Calculated properties

PBE+D3(BJ) predicts that the (110) surface plane of LiSi2N3 (space group Cmc21) (9.1 Å thick film) has a conduction band minimum below the vacuum level of 1.86 eV.
PET-OMat-S (machine-learned potential) gives the (101) surface of SrBaH4 (space group P4/mmm) (10.6 Å film) a surface energy σ of 0.26 J/m^2.
PET-OMat-S (machine-learned potential) gives BaCaMo2O8 (space group I-4) a modulus of rigidity (Hill average) of 23.17 GPa, a Hill Young's modulus EH of 61.71 GPa, an elastic constant C11 of 99.79 GPa, an elastic constant C12 of 50.92 GPa, an elastic constant C13 of 42.09 GPa and an elastic constant C33 of 84.14 GPa.
rev-vdW-DF2 gives an As-on-Sn substitution in CdB4Sn (space group Pmmm) (25% As-doped) (remark: doubtful) an average DOS within approximately ±0.4 eV of the Fermi level of 0.323 states/eV per atom.
PBE predicts that a F-on-O substitution (2-fold site) in Ba2LaCu2TaO8 (space group P4/mmm) (site fraction 1/16) has an average DOS within approximately ±0.4 eV of the Fermi level of 0.092 states/eV per atom.
r2SCAN gives intermetallic Ru5Pt3 (space group Pmm2) an average DOS within approximately ±0.4 eV of the Fermi level of 1.103 states/eV per atom.
PBEsol gives the (11-20) surface plane of TiNbCN (space group R3m) (9.3 Å thick film) a workfunction of 3.66 eV.
revPBE gives the (010) surface plane of IrPtGeSi (space group P21/m) (7.2 Å thick film) (remark: doubtful: it includes the strain energy of another functional's geometry) a surface energy σ of 1.65 J/m^2.
MACE-MPA-0 (machine-learned potential) gives Na3AgGe2S6 (space group P1) a compression modulus of 30 GPa.
PBEsol predicts that the strontium magnesium selenide SrMg3Se4 (space group Pm-3m) (remark: doubtful) has an average ε∞ of 6.818 and an isotropically averaged refractive index n(λ → ∞) of 2.611.
PBEsol gives the (001) surface plane of iridium cobalt silicide IrCoSi2 (space group P21) (13.9 Å thick film) (remark: doubtful: it includes the strain energy of another functional's geometry) a surface energy σ of 1.83 J/m^2.
PBEsol gives the tantalum tungsten molybdenum phosphide TaWMoP3 (space group P3m1) a V/N of 14.6 Å^3/atom.
PBE predicts that the (110) surface plane of B2 MgLa (space group Pm-3m) (8.4 Å thick film) has a workfunction of 3.23 eV.
r2SCAN predicts that dhcp aluminum (space group P63/mmc) has a lattice parameter along the a axis of 2.809 Å and a cell parameter along the c axis of 9.315 Å.
PBE gives the (001) surface plane of sodium (space group Pm-3n) (10.8 Å thick film) a workfunction of 2.58 eV. As measured, Na (phase not stated) has a work function of 2.75 eV (polycrystal or average over low-index faces).
PBE+D3(BJ) gives an isolated sheet of ordered NbS1.5Te0.5 (space group Pmn21) (N = 3 layers) an energy of cleavage of 0.58 J/m^2.